Computed values

Within PET-OMAD-S (machine-learned potential), BaVAsO6 (P312) is found to have an elastic constant C44 of 32.39 GPa, a Poisson's ratio νH in the Hill approximation of 0.327, a longitudinal wave velocity of the polycrystalline aggregate of 5.625 km/s, an aggregate shear-wave velocity VS of 2.851 km/s and a Debye temperature from elastic constants of 396.7 K.